## Hf4CN [No. 109], substitutional P on the N site, 1 in every 6 substituted
r²SCAN results
lattice parameter a: 7.649 Å
cell parameter along the c axis: 6.670 Å
mean distance between the dopant and its 6 nearest neighbours: 2.431 Å
ΔV/V (per-atom volumes): 2.771 %

## Al3Co [No. 194], neutral missing Co atom, supercell of 32 atoms, under aluminum-rich conditions
r²SCAN results
formation energy: 1.48 eV

## Ru2BaGe2(100) surface [No. 70], film thickness 11.0 Å
BEEF-vdW results
remark: doubtful: it includes the strain energy of another functional's geometry
surface formation energy: 1.28 J m-2

## HfSSe [No. 15], nanosheet, layer number N = 1
rev-vdW-DF2 results
remark: doubtful
effective mass of electrons: 0.38 m₀

## Au3Pd2La3(010) surface [No. 63], film thickness 10.5 Å
HSE results
calculated band gap: 0.00 eV

## W2NbS5Te, nanosheet
GGA-PBEsol results
N(E) within ~0.4 eV of EF: 0.442 states/eV per atom

## BaZn2Al [R3m]
rMS-RPBEl results
remark: doubtful: it includes the strain energy of another functional's geometry
ΔHf: -0.16 eV/atom

## Ga2In2P3As [No. 38], neutral missing P atom (site 2 of 2), supercell of 32 atoms
r²SCAN results
remark: doubtful: the moment doesn't fit the electron count, so bands are partly filled on this k-mesh
net spin magnetisation per cell: 0.889 μ_B
largest local spin magnetic moment μ_spin: 0.099 μ_B

## SnInAg(11-20) surface [No. 160], film thickness 6.7 Å
GGA-PBEsol results
remark: doubtful
N(E) within ~0.2 eV of EF: 0.381 states/eV per atom

## Au2ScY2(100) surface [No. 127], film thickness 11.9 Å
HSE results
work function: 3.23 eV

## Zn2Ge3O8(100) surface [No. 12], film thickness 4.8 Å
HISS results
electron affinity: 2.37 eV

## Ti2PSe2 [R-3m], sheet, 2 layers
r2SCAN+D3(BJ) results
mean nearest-neighbour distance: 2.502 Å
thickness between the outermost atoms: 14.87 Å
average spacing between neighboring layers: 8.926 Å

## SnCuRhTi [No. 216], substitutional Zr on the Ti site, 1 in every 8 substituted
revPBE0 results
calculated widest gap in the density of states around EF: 0.880 eV
calculated E_LUMO − E_HOMO: 0.880 eV

## Mo2W2STe7 [No. 156], substitutional Nb on the W site (next to 6 Te), 1 in every 6 substituted
GGA-PBEsol results
calculated E_LUMO − E_HOMO: 0.000 eV

## Cd4MnS4Se [I-4], (100) surface, 13.8 Å film
HSE results
magnetic moment per atom: 0.50 μB/atom

## Ag3Au12Pd [No. 123], neutral Au-on-Ag antisite defect (site 2 of 2), supercell of 32 atoms
r²SCAN results
average outward breathing displacement of the defect's nearest neighbours: 0.004 Å
largest host-atom relaxation distance: 0.012 Å

## In3Ti(100) surface [No. 139], film thickness 8.3 Å
GGA-PBEsol results
calculated band gap: 0.00 eV

## Bi4Ga4CdS [No. 8], neutral Li interstitial, supercell size: 30 atoms, reference: pure elements
GGA-PBEsol results
formation energy: -0.63 eV

## WCo2Pt [I-4m2], neutral Co vacancy (site 2 of 2), 36-atom cell, from the pure elements
MACE-MPA-0 (machine-learned potential) results
formation energy: 1.96 eV

## AlZn2Y4Mg [No. 166]
PET-OMat-S (machine-learned potential) results
ΔHf: -0.31 eV/atom

## BiGaPt2Zr2(110) surface [No. 122], film thickness 11.2 Å
HSE results
remark: doubtful: it includes the strain energy of another functional's geometry
surface formation energy: 1.73 J m-2

## Al4Ga3InSb7As [No. 1]
PET-OMAD-S (machine-learned potential) results
ΔHf: -0.13 eV/atom

## InRh2Ba(11-20) surface [No. 166], film thickness 9.2 Å
r2SCAN+SOC results
N(E) within ~0.2 eV of EF: 0.599 states/eV per atom

## Sn4ZrS4Se6 [No. 156], neutral missing Se atom (site 5 of 6), supercell size: 45 atoms, reference: pure elements
mBEEF results
remark: doubtful: it includes the strain energy of another functional's geometry
formation energy: 2.56 eV